Calculated properties

Compound & System & Functional & Remark & Work function Φ [eV] & measured \\
\hline
Hf$_2$ZrS$_3$Se$_3$ & neutral S vacancy (next to 2 Hf and 1 Zr) in a sheet, simulation box of 27 atoms & WC & doubtful & 4.9 & - \\
beta-cobalt metal (111) & 15.9 Å slab & r²SCAN & doubtful & 5.2 & Co (fcc, Fm-3m): work function 5 eV \\